First-principles data

crystal	space group	case	theory	result
orthorhombic SnSbSe	Pmn21	-	PET-MAD-S 1.6 (machine-learned potential)	lowest optical-branch frequency at the BZ center (negative for an imaginary mode) 22.92 cm^-1
tetragonal SrZrAu2	P4/mmm	in the unit cell of SrZrPd2	PET-OMat-S (machine-learned potential)	lowest optical-branch frequency at the BZ center (negative for an imaginary mode) 66.07 cm^-1
orthorhombic ordered Mo0.5W1.5Ta	Cmm2	-	EAM (force field)	lowest optical-branch frequency at the BZ center (negative for an imaginary mode) 54.95 cm^-1
orthorhombic TiSi3C4	Pmm2	+0.5% (001) biaxial strain	GGA-PBEsol	lowest optical-branch frequency at the BZ center (negative for an imaginary mode) 192.3 cm^-1; ⟨ε_∞⟩ 10.28; orientationally averaged refractive index in the long-wavelength limit 3.206